First-principles data

(11-20) wurtzite AlN surface, t_film = 6.3 Å by MACE-MPA-0 (machine-learned potential) => E_surf 2.1 J/m^2
(110) Ta2O5 surface [Cmmm], t_film = 7.3 Å by LDA => E_surf 0.8 J/m^2
Cr2Tl [I4/mmm], (100) surface, 4.5 Å film by PBEsol (remark: doubtful) => E_surf 1.5 J/m^2
(110) Zr2PtCu surface [P4/mmm], t_film = 9.4 Å by EAM (force field) => E_surf 1.8 J/m^2
(001) CoNi2Si6 surface [Immm], t_film = 11.4 Å by PBE => E_surf 1.3 J/m^2
(001) tetragonal gamma-LiAlO2 surface, t_film = 4.7 Å by PBEsol => E_surf 1.7 J/m^2
(11-20) SrAl2Si2 surface [P-3m1], t_film = 6.3 Å by PET-OMAD-S (machine-learned potential) => E_surf 0.9 J/m^2
(100) orthorhombic Ag3Sn surface, t_film = 7.2 Å by LDA (remark: doubtful: it includes the strain energy of another functional's geometry) => E_surf 0.9 J/m^2
(100) TiTa surface [Cmmm], t_film = 8.1 Å by EAM (force field) => E_surf 1.9 J/m^2
L10 AuCu [P4/mmm], (110) surface, 6.0 Å film by PBEsol => E_surf 1.4 J/m^2
(11-20) MgCd4Se3Te2 surface [R3m], t_film = 4.4 Å by PBEsol => E_surf 0.3 J/m^2
(11-20) ordered MgS0.5Se0.5 surface [R3m], t_film = 6.2 Å by r2SCAN (remark: doubtful: it includes the strain energy of another functional's geometry) => E_surf 0.6 J/m^2
(11-20) GaAl4P2Sb3 surface [R3m], t_film = 8.3 Å by SevenNet-l3i5 (machine-learned potential) => E_surf 0.5 J/m^2
Co2Al [P-3m1], (11-20) surface, 5.9 Å film by PBEsol => E_surf 2.4 J/m^2
orthorhombic NiGe [Pnma], (010) surface, 5.1 Å film by LDA => E_surf 1.8 J/m^2
(11-20) LiNbO3-type LiTaO3 surface, t_film = 10.4 Å by PBE => E_surf 1.1 J/m^2